Calculated properties

DFT-r2SCAN gives a fluorine atom occupying an oxygen lattice site (F_{O}) (6-fold site) in hexagonal Gd₂O₃ (1 in every 18 substituted) (remark: doubtful) a net spin moment of the cell of 83.62 μB and a largest spin moment on one atom of 6.891 μB.
rigid-ion Morse (force field) predicts that ZrSnO₄ [No. 119] (remark: doubtful: it relaxed to a cell whose proportions differ from the given one's by over 8%) has a volume of 13.8 Å³/atom.
DFT-r2SCAN gives the (10-10) surface of Sc3Pt2Ga3 [P-62m] (6.1 Å film) a computed band gap of 0.00 eV.
PET-OMat-S (machine-learned potential) predicts that Fe₂Rh₆B [No. 225] (remark: without LO-TO splitting) has a top optical phonon of 636 cm-1.
DFT-HSE06 predicts that a (001)-oriented PdPS surface [No. 198] (14.5 Å thick) has a density of states within about 0.2 eV of the Fermi level of 0.224 states/eV per atom.
DFT-HSE06 predicts that Ge substituting for Al in antiperovskite La3AlN [Pm-3m] (1 in 8) has a density of states within about 0.4 eV of the Fermi level of 0.404 states/eV per atom.
DFT-r2SCAN gives P substituting for N (site 2 of 3) in Hf3Zr4N7 [R3] (1 in 14) (remark: doubtful) a substitution energy of 3.21 eV.
DFT-HSE06 gives a neutral niobium vacancy (V_{Nb}) (site 2 of 3) in Hf₅Nb₃CN₇ [No. 6] (supercell of 32 atoms) a density of states within about 0.4 eV of the Fermi level of 0.225 states/eV per atom.
DFT-PBEsol predicts that Na2GaAlO4 [I-4] has a mean electron mass of 0.38 m_e.
DFT-r2SCAN predicts that a (100)-oriented W₂RuNi surface [No. 139] (3.8 Å thick) has a surface energy of 3.13 J/m2.
r2SCAN+rVV10 predicts that A15 Nb₃Rh has a density of states within about 0.4 eV of the Fermi level of 0.816 states/eV per atom.
DFT (LDA) predicts that a free-standing 2D crystal of InSe₂ [No. 12] (2 ML) has an ionization energy of 5.53 eV.
DFT-r2SCAN gives a zinc atom occupying a copper lattice site (Zn_{Cu}) in Pd₇Cu₂ [No. 162] (Zn doping level: 16.7%) a density of states within about 0.4 eV of the Fermi level of 1.099 states/eV per atom.
DFT-HSE06 predicts that a (110)-oriented ordered W₀.₁Mo₀.₉ surface [No. 123] (6.6 Å thick) (remark: doubtful) has a density of states within about 0.2 eV of the Fermi level of 0.575 states/eV per atom.
GAM predicts that an iodine atom occupying a selenium lattice site (I_{Se}) (site 4 of 4) in Pb₅Sn₂Se₇ [No. 12] (1 in every 14 substituted) (remark: doubtful: the cells may differ in a second way, such as a distortion that only some of them made, so their differences needn't come from the stated change) has a substitution energy of -0.07 eV.
DFT (LDA) gives a (001)-oriented Y₂HfO₅ surface [No. 63] (16.1 Å thick) (remark: doubtful: it includes the strain energy of another functional's geometry) a surface energy of 1.53 J/m2.